Q: What does AMSET without the carriers' screening of phonons (r2SCAN's bands fitted to HSE06's, with spin-orbit coupling) give for Ba₂Cu₂O₅ [Pna2₁, orthorhombic]?
A: The polar optical phonon (POP) fraction of intrinsic hole scattering at 300 K is 99 %, the ratio of the maximum p-type power factor along the best axis to the worst-axis power factor at the same carrier concentration (AMSET, 300 K) is 11.1, the AMSET best-axis power factor S²σ at optimal hole doping at 300 K is 3.0 μW/(cm K²), the hole conductivity σ_p from AMSET (10¹⁹ holes/cm³, 300 K) is 2 S/cm and the μ_h (p = 10¹⁹ cm⁻³, 300 K, AMSET) is 1 cm²/Vs.

Task: estimate the AMSET without the carriers' screening of phonons (r2SCAN's bands fitted to HSE06's, with spin-orbit coupling) result for Sn₃S₄ [C2/m, monoclinic].
Answer: polar optical phonon (POP) fraction of intrinsic hole scattering at 300 K 98 %, ratio of the maximum p-type power factor along the best axis to the worst-axis power factor at the same carrier concentration (AMSET, 300 K) 5.1, AMSET best-axis power factor S²σ at optimal hole doping at 300 K 7.5 μW/(cm K²), hole conductivity σ_p from AMSET (10¹⁹ holes/cm³, 300 K) 89 S/cm and μ_h (p = 10¹⁹ cm⁻³, 300 K, AMSET) 56 cm²/Vs